DFT results

compound & space group & system & theory & remark & result \\
\hline
hydroxylated monoclinic HfO2(-111) slab carrying 2.3 bridging and 2.3 terminal OH groups per square nanometer & - & gain peak (mostly the bend of CH bonded to two C; the 3rd highest in wavenumber of 3 such) in the infrared difference spectrum (after less before, reacting groups only, field normal to the surface, 20 cm-1 line width) of the step OH* + aniline → NHPh* + H2O, cell area 1.3 nm² & r2SCAN+rVV10 & such values missed their lab check in r2SCAN+rVV10; the product may have lower forms & harmonic wavenumber 1343 cm-1 \\
2×1-reconstructed Si0.5Ge0.5(100) surface, one F per dimer atom & - & etch step (*Si)SiF3 + *Ge-F → *Si + *Ge + SiF4(g) (SiF4 leaving, with a neighbour's F; once the site has reacted with 2 F2), starting bonds around one Si of the site, in Å: r(Si–F) = 1.56, 1.59 and 1.60, r(Si–Si) = 2.34, lateral cell area 1.22 nm² & transition-state theory on rev-vdW-DF2//r2SCAN+rVV10 & r2SCAN+rVV10 missed its lab check on barriers; one random arrangement of the alloy & log10 of the rate constant of crossing the barrier in s⁻¹ (25 °C) 2.1; log10 of the rate constant of crossing the barrier in s⁻¹ (250 °C) 6.9; log10 of the rate constant of crossing the barrier in s⁻¹ (600 °C) 9.4 \\
α-Al2O3(0001) slab with a fluorinated surface holding 15.3 F per nm² & - & reaction Al(Me2amd)3* → Al vacancy + Al(Me2amd)3(g) (Me2amd = N,N'-dimethylacetamidinate) at a top Al atom (originally bonded to 3 O and 3 F), 1.37 nm² surface cell & r2SCAN+rVV10 & not checked against measurements; a state may be metastable & desorption energy of the etch product 0.94 eV \\
rutile GeO2 & P42/mnm & Al on Ge's site next to a vacancy of O, charge -1, atom: Ge with 5 O at 1.91 to 1.95 Å, 1.7 Å from the defect & r²SCAN & the vacancy's electrons may be shared out unevenly & Bader charge of Ge (ground state) 1.96 e; change in the Bader charge of Ge (from the perfect crystal) -0.62 e \\
bare Ru(0001) surface relative to amorphous Al2O3 with 7.2 OH nm⁻² & - & initial uptake of bis(ethylcyclopentadienyl)ruthenium after the inhibitor 3-hexyne (100 Pa; a full layer wherever it stays), P_prec = 10 Pa & transition-state theory on optB88-vdW//r2SCAN+rVV10 (no better than guessing on published processes) & r2SCAN+rVV10 missed its lab check on sticking probabilities; first steps on ideal surfaces, not a film's selectivity; one patch of a glass that a learned potential made; the slab has a lower form; this approach missed its lab check on selectivity; uptake on Ru(0001) is rough & log10 of the uptake rate on Ru(0001) over that on Al2O3 (250 °C) -2.8; log10 of the uptake rate on Ru(0001) over that on Al2O3 (350 °C) -2.2 \\
h-BN & P63/mmc & interstitial F & DD-RSH-CAM & a lower state may be missing; this method missed its lab check on levels & zero phonon line (electron capture at charge 0) 5.18 eV; relaxation energy (electron capture at charge 0) 1.00 eV; mean phonon energy (electron capture at charge 0) 124 meV; classical barrier to nonradiative capture (electron capture at charge 0) 4.41 eV; emission peak if radiative (electron capture at charge 0) 4.19 eV; emission width at 300 K (electron capture at charge 0) 0.84 eV \\
single-atom Mn on a suspended graphene monolayer with a 21.8° misorientation tilt grain boundary built from pentagons and heptagons & - & at the first-order saddle point of the penetration path & r2SCAN+rVV10 & the spin state depends on the k-mesh & Hirshfeld moment of Mn 3.13 μB; net spin moment 3.14 μB \\
SiO2 film on the Si(111) substrate in model 2 & - & Si atom (bonded to 4 O at 1.61 to 1.64 Å; 5.5 Å into the amorphous SiO2 from the interface) in a stack & HSE06 & one small model of the interface & intrinsic-atomic-orbital (IAO) charge of Si (ground state) 1.84 e \\
InF3(01-12) & - & reaction In(hfac)* + F* + Hhfac(g) → In(hfac)2* + HF(g) at a top In atom (originally bonded to 6 F), 1.17 nm² surface cell & r2SCAN+rVV10 & not checked against measurements; a state may be metastable; crowded by its periodic images & reaction energy of the ligand's uptake 0.37 eV \\
RhSi & Pnma & 0.2 at.% excess Rh & RPBE + transition-state theory with r2SCAN vibrations & the same calculation in r2SCAN missed its lab check on diffusion in compounds; a lower path may exist & Arrhenius activation energy at 300 °C of the net-transport (not tracer) diffusivity of Rh (along a) 1.37 eV; log10 of the net-transport (not tracer) diffusivity of Rh in cm²/s at 100 °C (along a) -24.7; log10 of the net-transport (not tracer) diffusivity of Rh in cm²/s at 300 °C (along a) -18.2; log10 of the net-transport (not tracer) diffusivity of Rh in cm²/s at 400 °C (along a) -16.5 \\
gallium zinc oxide (amorphous, 1 Ga per 1 Zn) & - & O atom (bonded to 1 Ga and 3 Zn; 3.50 Å from the defect) at an O vacancy holding two H (charge +2; as one H on metal and a hydroxyl; the missing O was bonded to 2 Ga and 2 Zn; nearest metals Ga at 1.8 Å, Zn at 2.6 Å, Zn at 2.9 Å, Ga at 3.0 Å and Zn at 3.1 Å) & r²SCAN & such values missed their lab check; a learned potential made the glass & quadrupole coupling C_Q of ¹⁷O 1.97 MHz; field-gradient asymmetry η 0.14 \\
defect complex of an oxygen vacancy and an added nitrogen atom near the a-Al2O3/a-InGaZnO4 heterointerface & - & 0.4 angstroms inside the Al2O3 (amorphous) from interface 2 & r²SCAN & one site in one model; a metastable level in HSE06; includes a wider rearrangement of the stack; an unsure charge correction; the same calculation in HSE06 missed its lab check & transition level above valence band of amorphous InGaZnO4 (+4/+3) 1.11 eV \\